First-principles data

bare tetragonal SrTiO3(001), SrO-ended, ordered monolayer of the phosphonic acid C6H7O3P (R-PO(OH)2 → RPO3H* + H*, R = phenyl, H* on a surface anion), 2.2 molecules per nm², 2 per cell
functional: BEEF-vdW on rev-vdW-DF2 geometries
remark: this kind of calculation missed its lab check; such changes were mostly too negative; protons moved, so the layer isn't quite the equation's product; includes a rearrangement of the surface
change in work function on coating (the step in the vacuum level, with no band bending): 2.09 eV

bare (110) surface of RuAl, ordered monolayer of the alkyne C20H38 (R-C≡CH → RCC* + ½ H2, R = octadecyl), packing density 5.32 molecules/nm², 2 per supercell
functional: r2SCAN+rVV10 on rev-vdW-DF2 geometries
remark: this kind of calculation missed its lab check; r2SCAN+rVV10's magnetism here may be an artefact; such changes were mostly too negative
change in work function on coating: -1.27 eV

alpha-phase Al2O3 with a clean exposed (0001) plane, ordered monolayer of the phosphonic acid C7H9O3P (R-PO(OH)2 → RPO3H* + H*, R = benzyl, H* on a surface anion), packing density 3.41 molecules/nm², 2 per supercell
functional: r2SCAN+rVV10 on rev-vdW-DF2 geometries
remark: this kind of calculation missed its lab check; such changes were mostly too negative; protons moved, so the layer isn't quite the equation's product; includes a rearrangement of the surface
change in work function on coating (the step in the vacuum level, with no band bending): -0.17 eV

uncovered β-Mo2N (001) surface, ordered monolayer of the carboxylic acid C13H26O2 (R-COOH → RCOO* + ½ H2, R = dodecyl), packing density 5.54 molecules/nm², 1 per supercell
functional: optB88-vdW on rev-vdW-DF2 geometries
remark: this kind of calculation missed its lab check; r2SCAN+rVV10's magnetism here may be an artefact; such changes were mostly too negative; noisy by about 0.05 eV
change in work function on coating: -0.97 eV

clean anatase TiO2(101) surface, ordered monolayer of the phosphonic acid C7H9O3P (R-PO(OH)2 → RPO3H* + H*, R = benzyl, H* on a surface anion), packing density 3.45 molecules/nm², 2 per supercell
functional: BEEF-vdW on rev-vdW-DF2 geometries
remark: this kind of calculation missed its lab check; such changes were mostly too negative
change in work function on coating (the step in the vacuum level, with no band bending): -1.01 eV

bare Al(111), ordered monolayer of the sulfonic acid C6H6O3S (R-SO3H → RSO3* + ½ H2, R = phenyl), 3.63 molecules per nm², 1 per cell
functional: optB88-vdW on rev-vdW-DF2 geometries
remark: this kind of calculation missed its lab check; such changes were mostly too negative; noisy by about 0.05 eV; a thicker slab binds a little more weakly
change in work function on coating: -1.46 eV

bare Ir(111) surface, ordered monolayer of the carboxylic acid C12H24O2 (R-COOH → RCOO* + ½ H2, R = undecyl), packing density 5.24 molecules/nm², 1 per supercell
functional: rev-vdW-DF2
remark: this kind of calculation missed its lab check; such changes were mostly too negative
change in work function on coating: -2.31 eV

bare Cu(100) surface, ordered monolayer of the alcohol C18H38O (R-OH → RO* + ½ H2, R = octadecyl), packing density 4.51 molecules/nm², 2 per supercell
functional: optB88-vdW on rev-vdW-DF2 geometries
remark: this kind of calculation missed its lab check; such changes were mostly too negative; noisy by about 0.05 eV
change in work function on coating: -1.49 eV